DFT results

According to r²SCAN+rVV10, an N atom (in a molecule with no bond to the surface; bonded to H and 2 C) of intact adsorbed imidazole on Si(100)-2×1 surface saturated with H–Si–Si–OH dimers, all oriented the same way within a row (surface coverage 0.85 nm⁻²) (remark: the surface is metastable, as it has a lower form) has a N-H bond distance of 1.01 Å, a shortest N-C bond distance of 1.35 Å, a max. N-C bond distance of 1.37 Å and a vertical position with respect to the top non-H surface atom prior to adsorption of 1.8 Å.
At the r²SCAN+rVV10 level, an N atom (bonded to H and 2 C, and to Si of the surface) of intact adsorbed HNEtMe on clean Si-Co-Si trilayer-terminated CoSi2(111) (surface coverage 0.91 nm⁻²) shows a N-H bond distance of 1.02 Å, a shortest N-C bond distance of 1.49 Å, a max. N-C bond distance of 1.50 Å, a bond length between adsorbate N and surface Si of 1.96 Å and a vertical position with respect to the top non-H surface atom prior to adsorption of 1.9 Å.